Simulation summary

RPBE on rescaled r2SCAN geometries gives the Cu_Al-H_i pair in Al in Fm-3m (108-site supercell, 4.40 Å apart, sharing 1 host neighbour, H beside 4 Al) (remark: not checked against measurements; takes r2SCAN's k-mesh correction, which is too large for this functional) a binding energy E$_b$ (positive values indicate an attractive interaction) of 0.013 eV.
PBEsol on rescaled r2SCAN geometries predicts that the Mg-F pair (Mg on Cu's site and F on Cu's site) in Cu in Fm-3m (108-site supercell) (remark: the same calculation in r2SCAN missed its lab check on indium's pairs in Cu and Ag) has a binding energy of the lowest-energy configuration found (positive = attractive) of 0.701 eV.
r2SCAN+rVV10 predicts that one C atom on free-standing graphene with a single C vacancy (remark: barely checked against measurements) has a binding energy E$_b$ at the lowest-energy site (with respect to the isolated atom, positive for binding) of 15.54 eV.
RPBE on rev-vdW-DF2 geometries predicts that single Au atom on free-standing monolayer 1H-TaS$_2$ with a single Ta vacancy (remark: the same calculation in r2SCAN+rVV10 missed its lab check) has an E$_b$ at the lowest-energy site, relative to the free atom (positive = bound) of 3.68 eV, a transition-state energy relative to the isolated atom, for passage through the sheet of -2.24 eV, a ΔE$_{min}$ (ref. adatom on pristine sheet) of -2.75 eV and a saddle-point energy for permeation through the sheet, relative to an adatom on the pristine sheet of -1.31 eV.
HSE06+rVV10 on r2SCAN+rVV10 geometries gives one Ti atom on free-standing pristine graphene sheet under 6% biaxial tension (remark: the same calculation in r2SCAN+rVV10 missed its lab check) an E$_b$ at the lowest-energy site, relative to the free atom (positive = bound) of 2.15 eV and a transition-state energy relative to the isolated atom, for passage through the sheet of 2.50 eV.
r2SCAN predicts that the Ti_Al-C_i pair in Al$_2$Cu in I4/mcm (θ phase structure, 96-site supercell, 1.94 Å apart, sharing 1 host neighbour, C beside 3 Al) (remark: not checked against measurements; the interaction reaches far, so further shells and periodic images may matter; may not be converged with the k-mesh) has a binding energy E$_b$ (positive values indicate an attractive interaction) of 0.046 eV.
RPBE on r2SCAN+rVV10 geometries predicts that one Mn atom on free-standing pristine graphene, at 6% biaxial tension (remark: the same calculation in r2SCAN+rVV10 missed its lab check) has an E$_b$ at the lowest-energy site, relative to the free atom (positive = bound) of 0.20 eV and a transition-state energy relative to the isolated atom, for passage through the sheet of 2.84 eV.
HSE06+rVV10 on r2SCAN+rVV10 geometries gives Pb adatom on free-standing graphene with a divacancy (remark: the same calculation in r2SCAN+rVV10 missed its lab check) an E$_b$ at the lowest-energy site, relative to the free atom (positive = bound) of 2.86 eV and a ΔE$_{min}$ (ref. adatom on pristine sheet) of -2.41 eV.
rev-vdW-DF2 predicts that single Pd atom on free-standing monolayer 1H-TaS$_2$ with a single Ta vacancy (remark: the same calculation in r2SCAN+rVV10 missed its lab check) has an E$_b$ at the lowest-energy site, relative to the free atom (positive = bound) of 6.64 eV, a transition-state energy relative to the isolated atom, for passage through the sheet of -4.26 eV, a most favourable site energy per Pd atom relative to bulk Pd of -2.61 eV, an energy change on moving one Pd atom from the bulk to the transition state for crossing the sheet of -0.24 eV, a ΔE$_{min}$ (ref. adatom on pristine sheet) of -3.51 eV and a saddle-point energy for permeation through the sheet, relative to an adatom on the pristine sheet of -1.13 eV.
r2SCAN+rVV10 predicts that W single atom + V_S(top) + V_S(bottom), nearest pair, in free-standing 1T-HfS$_2$ monolayer (remark: this method missed its lab check) has an E$_b$ at the lowest-energy site, relative to the free atom (positive = bound) of 5.22 eV, a transition-state energy relative to the isolated atom, for passage through the sheet of -3.80 eV, a most favourable site energy per W atom relative to bulk W of 3.14 eV, an energy change on moving one W atom from the bulk to the transition state for crossing the sheet of 4.56 eV, a ΔE$_{min}$ (ref. adatom on pristine sheet) of -0.89 eV and a saddle-point energy for permeation through the sheet, relative to an adatom on the pristine sheet of 0.52 eV.
rev-vdW-DF2 on r2SCAN+rVV10 geometries predicts that one B atom on free-standing monolayer h-BN with a single B vacancy (remark: barely checked against measurements) has a binding energy E$_b$ at the lowest-energy site (with respect to the isolated atom, positive for binding) of 16.22 eV and an energy relative to an adatom on the pristine sheet (at its deepest site) of -15.56 eV.
rev-vdW-DF2 on r2SCAN+rVV10 geometries predicts that one Sn atom on free-standing monolayer 1T-ZrS2 with one S vacancy in the upper face (remark: the same calculation in r2SCAN+rVV10 missed its lab check) has an E$_b$ at the lowest-energy site, relative to the free atom (positive = bound) of 3.05 eV, a transition-state energy relative to the isolated atom, for passage through the sheet of 0.14 eV, a ΔE$_{min}$ (ref. adatom on pristine sheet) of -0.38 eV and a saddle-point energy for permeation through the sheet, relative to an adatom on the pristine sheet of 2.82 eV.
RPBE on r2SCAN+rVV10 geometries predicts that one Ag atom on free-standing monolayer 1T-HfS2 with two S vacancies, one in each face and as close as they can be (remark: the same calculation in r2SCAN+rVV10 missed its lab check) has an E$_b$ at the lowest-energy site, relative to the free atom (positive = bound) of 2.14 eV, a transition-state energy relative to the isolated atom, for passage through the sheet of -0.31 eV, a ΔE$_{min}$ (ref. adatom on pristine sheet) of -1.45 eV and a saddle-point energy for permeation through the sheet, relative to an adatom on the pristine sheet of 0.38 eV.
rev-vdW-DF2 on r2SCAN+rVV10 geometries gives one Y atom on free-standing graphene with a six-atom hole (one ring) whose 6 rim atoms each carry one H (remark: the same calculation in r2SCAN+rVV10 missed its lab check) an E$_b$ at the lowest-energy site, relative to the free atom (positive = bound) of 2.15 eV, a transition-state energy relative to the isolated atom, for passage through the sheet of -1.01 eV, a ΔE$_{min}$ (ref. adatom on pristine sheet) of -0.46 eV and a saddle-point energy for permeation through the sheet, relative to an adatom on the pristine sheet of 0.68 eV.
RPBE on r2SCAN+rVV10 geometries gives an isolated Cu atom on suspended defect-free single-layer h-BN, strained 2% biaxially in tension (remark: the same calculation in r2SCAN+rVV10 missed its lab check) an E$_b$ at the lowest-energy site, relative to the free atom (positive = bound) of -0.08 eV and a transition-state energy relative to the isolated atom, for passage through the sheet of 6.40 eV.
RPBE on r2SCAN+rVV10 geometries gives one Mn atom on free-standing monolayer 1H-WSe2 with two neighbouring empty Se columns (remark: the same calculation in r2SCAN+rVV10 missed its lab check) an E$_b$ at the lowest-energy site, relative to the free atom (positive = bound) of 2.35 eV, a transition-state energy relative to the isolated atom, for passage through the sheet of -1.23 eV, a ΔE$_{min}$ (ref. adatom on pristine sheet) of -2.44 eV and a saddle-point energy for permeation through the sheet, relative to an adatom on the pristine sheet of -1.32 eV.
rev-vdW-DF2 on r2SCAN+rVV10 geometries predicts that one Sc atom on free-standing monolayer h-BN with a six-atom hole (one ring) whose 6 rim atoms each carry one H (remark: the same calculation in r2SCAN+rVV10 missed its lab check) has an E$_b$ at the lowest-energy site, relative to the free atom (positive = bound) of 0.78 eV, a transition-state energy relative to the isolated atom, for passage through the sheet of -0.28 eV, a ΔE$_{min}$ (ref. adatom on pristine sheet) of -0.25 eV and a saddle-point energy for permeation through the sheet, relative to an adatom on the pristine sheet of 0.26 eV.
r2SCAN+rVV10 predicts that single Cd atom on freestanding graphene with a V3 defect (remark: this method missed its lab check) has an E$_b$ at the lowest-energy site, relative to the free atom (positive = bound) of 1.34 eV, a transition-state energy relative to the isolated atom, for passage through the sheet of -0.92 eV, a most favourable site energy per Cd atom relative to bulk Cd of -0.01 eV, an energy change on moving one Cd atom from the bulk to the transition state for crossing the sheet of 0.41 eV, a ΔE$_{min}$ (ref. adatom on pristine sheet) of -1.16 eV and a saddle-point energy for permeation through the sheet, relative to an adatom on the pristine sheet of -0.74 eV.
RPBE on r2SCAN+rVV10 geometries gives one Ni atom on free-standing graphene with a divacancy (remark: the same calculation in r2SCAN+rVV10 missed its lab check) an E$_b$ at the lowest-energy site, relative to the free atom (positive = bound) of 4.96 eV and a ΔE$_{min}$ (ref. adatom on pristine sheet) of -4.21 eV.
HSE06+rVV10 on r2SCAN+rVV10 geometries predicts that single Pt atom on freestanding pristine monolayer 1T-PtS$_2$ (remark: the same calculation in r2SCAN+rVV10 missed its lab check) has an E$_b$ at the lowest-energy site, relative to the free atom (positive = bound) of 3.11 eV and a transition-state energy relative to the isolated atom, for passage through the sheet of 0.08 eV.
HSE06+rVV10 on r2SCAN+rVV10 geometries gives one Ta atom on free-standing monolayer h-BN with a divacancy (remark: the same calculation in r2SCAN+rVV10 missed its lab check) an E$_b$ at the lowest-energy site, relative to the free atom (positive = bound) of 10.51 eV, a transition-state energy relative to the isolated atom, for passage through the sheet of -9.53 eV, a ΔE$_{min}$ (ref. adatom on pristine sheet) of -9.83 eV and a saddle-point energy for permeation through the sheet, relative to an adatom on the pristine sheet of -8.85 eV.
RPBE on r2SCAN+rVV10 geometries predicts that an isolated Pd atom on suspended defect-free single-layer h-BN, strained 2% biaxially in tension (remark: the same calculation in r2SCAN+rVV10 missed its lab check) has an E$_b$ at the lowest-energy site, relative to the free atom (positive = bound) of 0.57 eV and a transition-state energy relative to the isolated atom, for passage through the sheet of 6.30 eV.
rev-vdW-DF2 on r2SCAN+rVV10 geometries gives single Ta atom on freestanding 1H-WSe$_2$ monolayer with two adjacent Se column vacancies (four Se atoms missing) (remark: the same calculation in r2SCAN+rVV10 missed its lab check) an E$_b$ at the lowest-energy site, relative to the free atom (positive = bound) of 7.03 eV, a transition-state energy relative to the isolated atom, for passage through the sheet of -5.76 eV, a ΔE$_{min}$ (ref. adatom on pristine sheet) of -5.21 eV and a saddle-point energy for permeation through the sheet, relative to an adatom on the pristine sheet of -3.94 eV.
r2SCAN+rVV10 gives Zn/1H-WSe$_2$ free-standing monolayer with two adjacent top-face Se monovacancies (one Zn atom) (remark: this method missed its lab check) an E$_b$ at the lowest-energy site, relative to the free atom (positive = bound) of 0.97 eV, a transition-state energy relative to the isolated atom, for passage through the sheet of 1.93 eV, a most favourable site energy per Zn atom relative to bulk Zn of 0.71 eV, an energy change on moving one Zn atom from the bulk to the transition state for crossing the sheet of 3.62 eV, a ΔE$_{min}$ (ref. adatom on pristine sheet) of -0.79 eV and a saddle-point energy for permeation through the sheet, relative to an adatom on the pristine sheet of 2.12 eV.
rev-vdW-DF2 on r2SCAN+rVV10 geometries gives isolated Li atom on free-standing monolayer 1H-MoS$_2$ with one Re-for-Mo substitution (remark: the same calculation in r2SCAN+rVV10 missed its lab check) an E$_b$ at the lowest-energy site, relative to the free atom (positive = bound) of 2.01 eV, a transition-state energy relative to the isolated atom, for passage through the sheet of 1.38 eV, a ΔE$_{min}$ (ref. adatom on pristine sheet) of -0.28 eV and a saddle-point energy for permeation through the sheet, relative to an adatom on the pristine sheet of 3.10 eV.
HSE06+rVV10 on r2SCAN+rVV10 geometries predicts that isolated Co atom on defective free-standing ML 1H-WSe$_2$ (one V_Se, upper Se sublayer) (remark: the same calculation in r2SCAN+rVV10 missed its lab check) has an E$_b$ at the lowest-energy site, relative to the free atom (positive = bound) of 3.23 eV, a transition-state energy relative to the isolated atom, for passage through the sheet of 0.02 eV, a ΔE$_{min}$ (ref. adatom on pristine sheet) of -2.43 eV and a saddle-point energy for permeation through the sheet, relative to an adatom on the pristine sheet of 0.82 eV.
rev-vdW-DF2 on r2SCAN+rVV10 geometries predicts that one Cu atom on free-standing monolayer 1H-MoS2 with a 21.8° tilt boundary of pentagons and heptagons, with S-S bonds (remark: the same calculation in r2SCAN+rVV10 missed its lab check) has an E$_b$ at the lowest-energy site, relative to the free atom (positive = bound) of 3.16 eV, a transition-state energy relative to the isolated atom, for passage through the sheet of -2.88 eV, a ΔE$_{min}$ (ref. adatom on pristine sheet) of -1.80 eV and a saddle-point energy for permeation through the sheet, relative to an adatom on the pristine sheet of -1.53 eV.
r2SCAN+rVV10 gives single Li atom on freestanding pristine monolayer 1T-SnS$_2$ (remark: this method missed its lab check) an E$_b$ at the lowest-energy site, relative to the free atom (positive = bound) of 2.76 eV, a transition-state energy relative to the isolated atom, for passage through the sheet of 0.26 eV, a most favourable site energy per Li atom relative to bulk Li of -1.14 eV and an energy change on moving one Li atom from the bulk to the transition state for crossing the sheet of 1.88 eV.
PBEsol on rescaled r2SCAN geometries predicts that the Ti_Ir–Ti_Ir defect pair in Ir in Fm-3m (108-site supercell) (remark: the same calculation in r2SCAN missed its lab check on indium's pairs in Cu and Ag; the interaction reaches far, so further shells and periodic images may matter) has a binding energy of the lowest-energy configuration found (positive = attractive) of -0.065 eV.
rev-vdW-DF2 on r2SCAN+rVV10 geometries gives one Pb atom on free-standing monolayer 1H-WS2 with a vacancy of one W and three of its S neighbours (cut from the upper face) (remark: the same calculation in r2SCAN+rVV10 missed its lab check) an E$_b$ at the lowest-energy site, relative to the free atom (positive = bound) of 3.25 eV, a transition-state energy relative to the isolated atom, for passage through the sheet of -1.43 eV, a ΔE$_{min}$ (ref. adatom on pristine sheet) of -2.26 eV and a saddle-point energy for permeation through the sheet, relative to an adatom on the pristine sheet of -0.43 eV.
RPBE on r2SCAN+rVV10 geometries predicts that individual Mg atom on a free-standing 1H-WSe$_2$ membrane with a hole of one W atom and the six Se atoms bonded to it (remark: the same calculation in r2SCAN+rVV10 missed its lab check; the empty opening is metastable) has an E$_b$ at the lowest-energy site, relative to the free atom (positive = bound) of 3.47 eV and a ΔE$_{min}$ (ref. adatom on pristine sheet) of -3.52 eV.
RPBE on r2SCAN+rVV10 geometries gives one chromium atom on free-standing monolayer 1H-WS$_2$ with oxygen in place of one sulfur of the upper face (remark: the same calculation in r2SCAN+rVV10 missed its lab check) an E$_b$ at the lowest-energy site, relative to the free atom (positive = bound) of 0.52 eV and a ΔE$_{min}$ (ref. adatom on pristine sheet) of 0.03 eV.